[r²SCAN] intermetallic Zr2GaSn (P21/m): shortest Ga–Sn bond length = 2.74 Å, shortest Zr–Ga bond length = 2.77 Å
[r²SCAN] intermetallic Sc2NbNi9 (P4/mmm): shortest Nb–Ni bond length = 2.54 Å, smallest nickel–nickel separation d_min = 2.54 Å, shortest Sc–Ni bond length = 2.57 Å
[r2SCAN+U+rVV10] lead copper manganese chloride PbCuMn2Cl8 (Cmmm): shortest Cu–Cl bond length = 2.33 Å, shortest Mn–Cl bond length = 2.49 Å, shortest Pb–Cl bond length = 2.81 Å
[r²SCAN] Na2CeSbS4 (P2/m): shortest Sb–S bond length = 2.77 Å, shortest Ce–S bond length = 2.85 Å, shortest Na–S bond length = 2.91 Å
[r²SCAN] Na2CoAuH6 (P-3m1): shortest Co–H bond length = 1.54 Å, shortest Au–H bond length = 2.12 Å, shortest Na–H bond length = 2.40 Å
[r²SCAN] lanthanum yttrium titanium oxide La3YTi4O14 (R-3m): shortest Ti–O bond length = 1.98 Å, shortest Y–O bond length = 2.13 Å, shortest La–O bond length = 2.28 Å
[r²SCAN] lithium promethium erbium selenide Li3Pm2ErSe6 (C2/m): shortest Li–Se bond length = 2.81 Å, shortest Er–Se bond length = 2.84 Å, shortest Pm–Se bond length = 2.92 Å
[r2SCAN+rVV10] rubidium gallium aluminum chloride RbGaAl2Cl8 (R-3): shortest Al–Cl bond length = 2.14 Å, shortest Ga–Cl bond length = 3.02 Å, shortest Rb–Cl bond length = 3.48 Å
[r²SCAN] intermetallic YMg9Pd3 (C2/m): shortest Mg–Pd bond length = 2.73 Å, shortest Y–Mg bond length = 3.27 Å
[r2SCAN+rVV10] rubidium lanthanum cadmium telluride RbLaCdTe3 (Cmcm): shortest Cd–Te bond length = 2.80 Å, shortest La–Te bond length = 3.24 Å, shortest Rb–Te bond length = 3.66 Å
[r²SCAN] intermetallic Sc5PdAu4 (P4/mmm): shortest Sc–Pd bond length = 2.88 Å, shortest Sc–Au bond length = 2.92 Å
[r2SCAN+rVV10] La4Bi2SbN2 (C2/m): shortest La–N bond length = 2.20 Å, shortest La–Sb bond length = 3.23 Å, shortest Bi–Sb bond length = 3.29 Å